crystal; symmetry; case; method; remark; result
WSeTe; P63mc; -2.25% isotropic strain within the (0001) plane; optB88-vdW; -; "E_strained − E_unstrained 14.01 meV/atom; average of the two in-plane principal stresses (tension taken as positive) -4.361 GPa"
BaCaHf2O6; Pm; ε_[010] = +1.5%, uniaxial; PET-MAD-S 1.6 (machine-learned potential); -; "E_strained − E_unstrained 2.159 meV/atom; σ_uniaxial (tensile > 0) 3.330 GPa"
MgSO; R3m; +0.8% isotropic strain within the (0001) plane; r2SCAN+rVV10; -; "E_strained − E_unstrained 0.604 meV/atom; average of the two in-plane principal stresses (tension taken as positive) 1.112 GPa"
In3GaTe2Se2; C2; ε_[001] = -1.6%, uniaxial; DFT (r2SCAN); -; "E_strained − E_unstrained 1.228 meV/atom; σ_uniaxial (tensile > 0) -0.784 GPa"
In6PAs4Sb; P3m1; ε_[0001] = -1.2%, uniaxial; PET-OMat-S (machine-learned potential); -; "E_strained − E_unstrained 1.119 meV/atom; σ_uniaxial (tensile > 0) -0.967 GPa"
KRbAu2; Fm-3m; -2.4% isotropic strain within the (001) plane; PBEsol+D3; -; "E_strained − E_unstrained 2.605 meV/atom; average of the two in-plane principal stresses (tension taken as positive) -0.629 GPa"
CuGaSiO4; Cc; +1% isotropic strain within the (001) plane; r2SCAN+D4; -; "E_strained − E_unstrained 1.336 meV/atom; average of the two in-plane principal stresses (tension taken as positive) 1.866 GPa"
hexagonal GaN; -; -1% isotropic strain within the (0001) plane; PET-OMat-S (machine-learned potential); -; "E_strained − E_unstrained 3.085 meV/atom; average of the two in-plane principal stresses (tension taken as positive) -4.226 GPa"
4H-ZnS; P63mc; -1.5% isotropic strain within the (0001) plane; CHGNet 0.3.0+D3(BJ) (machine-learned potential); -; "E_strained − E_unstrained 4.265 meV/atom; average of the two in-plane principal stresses (tension taken as positive) -2.192 GPa"
Sn2MgO3; P4/nmm; -2.25% isotropic strain within the (001) plane; rev-vdW-DF2; -; "E_strained − E_unstrained 11.99 meV/atom; average of the two in-plane principal stresses (tension taken as positive) -4.755 GPa"
hexagonal Mg2Ni; P6222; -3% strain along the [0001] axis, no transverse cell relaxation; PET-OMat-S (machine-learned potential); -; "E_strained − E_unstrained 6.303 meV/atom; σ_uniaxial (tensile > 0) -4.074 GPa"
Sc3AlN4; C2/m; -2.4% biaxial strain in the (001) plane; DFT (PBEsol); -; "E_strained − E_unstrained 19.32 meV/atom; average of the two in-plane principal stresses (tension taken as positive) -12.86 GPa"
MgFeO2; Pmmm; -0.5% biaxial strain in the (001) plane; MACE-MPA-0 (machine-learned potential); doubtful; "E_strained − E_unstrained 0.269 meV/atom; average of the two in-plane principal stresses (tension taken as positive) -0.834 GPa"
MoCrC2; P63/mmc; -1% biaxial strain in the (0001) plane; PET-OMat-S (machine-learned potential); -; "E_strained − E_unstrained 3.817 meV/atom; average of the two in-plane principal stresses (tension taken as positive) -6.541 GPa"
MnS; P63/mmc; strained +1.12% in shear between [1-100] and [0001]; SevenNet-l3i5 (machine-learned potential); -; "E_strained − E_unstrained 0.189 meV/atom; stress in shear 0.320 GPa"
WTiO4; I-4m2; +2.4% shear strain between [100] and [001]; PET-OMAD-S (machine-learned potential); -; "E_strained − E_unstrained 0.608 meV/atom; stress in shear 0.978 GPa"